Computed values

| Crystal | Symmetry | Functional | Remark | Formation energy [eV atom⁻¹] | experiment |
|---|---|---|---|---|---|
| RbBiTe2 | R-3m, #166 | DFT-PBEsol | - | -0.6 | - |
| ordered In0.5Al2.5P2Bi | P3m1, #156 | rMS-RPBEl | - | -0.3 | - |
| ordered CaSe0.5Te0.5 | P4/mmm, #123 | DFT-HSE06 | doubtful: it includes the strain energy of another functional's geometry | -2.0 | - |
| BaMnSO | P21/m, #11 | DFT-PBEsol | - | -1.8 | - |
| AgIn3As2Se2 | P-4m2, #115 | MS0 | - | -0.3 | - |
| Ba2AuAs | Fm-3m, #225 | DFT-r2SCAN | - | -1.1 | - |
| ordered YTa0.5Nb0.5Se4 | C2, #5 | DFT-PBEsol | - | -1.1 | - |
| Pb2Bi2STe4 | R3m, #160 | DFT (LDA) | - | -0.3 | - |
| sodium sulfide (Na2S) | Pnma, #62 | DFT-HSE06 | - | -1.1 | Na2S (Fm-3m): formation enthalpy -89.8 kcal/mol, or -1.3 eV/atom (291 K) |
| Ga2Al3N3As2 | Imm2 | DFT (LDA) | doubtful: it includes the strain energy of another functional's geometry | -0.6 | - |
| NiCuTe | F-43m, #216 | DFT-HSE06 | doubtful: it includes the strain energy of another functional's geometry | -0.2 | - |
| InGa3Al2P4As2 | Cm | SevenNet-l3i5+D3(BJ) (machine-learned potential) | - | -0.4 | - |
| ordered Cd0.6Mg0.4Se0.2Te0.8 | R3m, #160 | PET-OMat-S (machine-learned potential) | - | -0.7 | - |
| OsHBr6 | C2/m, #12 | r²SCAN+D3(BJ) | - | -0.4 | - |
| CrIr3 | Pm-3m, #221 | DFT-HSE06 | doubtful: it includes the strain energy of another functional's geometry | -0.2 | - |
| ordered W0.5Mo0.5C | P-6, #174 | r²SCAN+SOC | - | 0.1 | - |